Calculated properties

According to r²SCAN, tetragonal MoSi2(110) ∥ Ti(0001) coincidence interface with Mo on an Si site (1 antisite per 0.71 nm², 4:9 surface-cell coincidence, twist 0.1°, Ti strain 2.8% and 2.5%) (remark: not checked against measurements; an idealized interface, with no sites tried inside the Ti; a lower, rearranged form isn't counted; the conductor would break within itself first) has a free-surface segregation energy from a substitutional site in bulk MoSi2 (negative if bound) (antisite atom on the Ti fracture surface) of -0.51 eV. According to r²SCAN, Mn substituting for Si at the coincidence interface of tetragonal MoSi2(110) with N-terminated TiN(111) (solute coverage 1 atom per 0.71 nm², 4:9 coincidence cell, 0.1° rotation, TiN strained 0.9% and 0.6%) (remark: not checked against measurements; an idealized interface, with no sites tried inside the TiN; the host has moments that may be an artifact; the fracture surfaces are metastable) has an energy of segregation to the TiN free surface created by fracture, from a substitutional site in bulk MoSi2 (negative if exothermic) of -2.08 eV. According to r²SCAN, substitutional S on Si sites at the MoSi2(110)/TaN(0001) interface (tetragonal MoSi2, N-terminated WC-type TaN) (solute coverage 1 atom per 0.71 nm², 4:9 coincidence cell, 0.1° rotation, TaN strained 2.8% and 2.5%) (remark: not checked against measurements; an idealized interface, with no sites tried inside the TaN; the fracture surfaces are metastable) has a bulk-to-free-surface segregation energy of a substitutional solute, bulk MoSi2 to MoSi2 fracture surface (negative ⇒ segregation favoured) of -4.42 eV. At the r²SCAN level, Cl substituting for Si at the coincidence interface of tetragonal MoSi2(110) with N-terminated wurtzite AlN(000-1) (solute coverage 1 atom per 0.71 nm², 4:9 coincidence cell, 0.1° rotation, AlN strained -2.8% and -3.1%) (remark: not checked against measurements; an idealized interface, with no sites tried inside the AlN; the conductor would break within itself first; the fracture surfaces are metastable; includes a transfer of charge that parted faces wouldn't have) shows an energy of segregation to the AlN free surface created by fracture, from a substitutional site in bulk MoSi2 (negative if exothermic) of -4.23 eV. According to r²SCAN, tetragonal MoSi2(110) ∥ Ru(0001) coincidence interface with As on an Si site (1.24 nm² of interface per solute atom, supercell with 7:19 surface cells, rotation angle 4.2°, in-plane strains in Ru of 1.6% and 1.3%) (remark: not checked against measurements; an idealized interface, with no sites tried inside the Ru; the conductor would break within itself first) has a free surface segregation energy, substitutional bulk MoSi2 reference, solute at the Ru fracture surface, negative for binding of -1.96 eV.